W5FeB4 (space group P4/m) / PBE / net moment 0.18 μB/atom
cubic B₃N₆NaSr₄ (space group Im3̄m, No. 229) / PBE / net moment 0.00 μB/atom
triclinic Li₁₁Ni₄O₁₉Te₃ (space group P1, No. 1) / r2SCAN+U (remark: the magnetic order is undecided) / net moment 0.00 μB/atom
hexagonal lutetium iron silicide (Lu₂Fe₃Si) (space group P6₃/mmc, No. 194) / r²SCAN / net moment 0.00 μB/atom
rhombohedral zinc chromium oxide (Zn₃Cr₃O₈) (space group R3̄m, No. 166) / r2SCAN+U / net moment 0.57 μB/atom
triclinic Br₇NaPSc (space group P1̄, No. 2) / r2SCAN+rVV10 / net moment 0.00 μB/atom
trigonal manganese nickel phosphide (MnNi₄P) (space group P3m1, No. 156) / r²SCAN / net moment 1.05 μB/atom
orthorhombic EuPdAl₂ intermetallic (space group Cmcm, No. 63) / r²SCAN / net moment 1.79 μB/atom
enargite-type Cu₃PSe₄ / r2SCAN+rVV10 / net moment 0.00 μB/atom
trigonal F₂Mg₂O (space group P3̄m1, No. 164) / r2SCAN+rVV10 / net moment 0.00 μB/atom
SrMgMnBi2 (space group P-3m1) / r²SCAN / net moment 0.00 μB/atom
orthorhombic thallium lutetium fluoride (TlLuF₄) (space group Pbcm, No. 57) / HSE06 / net moment 0.00 μB/atom